r²SCAN ΔSCF on r²SCAN+rVV10 geometries gives a Se atom (in HSe; bonded to H, and to Zr of the surface; accepting 2 H bonds from O) of reacted H2Se (split into HSe (on Zr) and H (on O)) on hydroxylated monoclinic ZrO2(-111), with 4.5 bridging OH per nm² (coverage 0.75 per nm²) (remark: its lab check passed, but had no case like this; its calibration, in a metal, may not carry over; other products may be lower) a Se 3d5/2 binding energy (referenced to the vacuum level of the adsorbate-free surface, calibrated to one measured line) of 58.84 eV.